Calculated properties

[GGA-PBEsol] tetragonal Cd5STe4 (I-4m2): elastic tensor component C33 = 53.43 GPa, elastic tensor component C44 = 20.19 GPa, Voigt-Reuss-Hill Poisson ratio ν_VRH = 0.354, longitudinal sound speed in the polycrystalline material = 3.349 km s⁻¹, v_t (polycrystal) = 1.593 km s⁻¹, elastic-constant Debye temperature T_D = 167.8 K